The (11-20) facet of V6WO12 (R-3) (8.9 Å thick film) was studied in r2SCAN+rVV10, where its ionization potential (IP) equals 3.75 eV.

Within HSE06, the (010) facet of Ga3Al2N2P3 (Cm) (5.3 Å thick film) is found to have an ionization potential (IP) of 5.84 eV.

Within r2SCAN, a free-standing 2D crystal of manganese disulphide is found to have an ionization potential (IP) of 6.02 eV.

Within r2SCAN, the (11-20) facet of YScCS (R3m) (5.3 Å thick film) is found to have an ionization potential (IP) of 3.29 eV.

The (11-20) facet of SnGeSiO6 (P312) (9.6 Å thick film) was studied in r2SCAN-L, where its ionization potential (IP) equals 7.74 eV.

A free-standing 2D crystal of Pb2CdI6 (P-31m) (number of layers: 2) was studied in LDA, where its ionization potential (IP) equals 6.47 eV.

S substituting for Te in a sheet of WTe2 (1 in 24) was studied in HISS+SOC (remark: doubtful), where its ionization potential (IP) equals 4.83 eV.

The (100) surface of Sc2Ga3AlN6 (C2/m) (13.6 Å film) was studied in HSE06, where its ionization potential (IP) equals 4.66 eV.

A free-standing 2D crystal of Mo2STe3 (C2/m) (number of layers: 2) was studied in rVV10, where its ionization potential (IP) equals 4.43 eV.

The (001) surface of FeGeO3 clinopyroxene (C2/c) (10.0 Å film) was studied in r2SCAN, where its ionization potential (IP) equals 4.61 eV.

The (010) facet of Rb2Cu2ZrS4 (C2/m) (7.6 Å thick film) was studied in LDA, where its ionization potential (IP) equals 4.39 eV.

Within r2SCAN, the (010) facet of GaAl3P2Sb2 (Cm) (8.2 Å thick film) is found to have an ionization potential (IP) of 5.41 eV.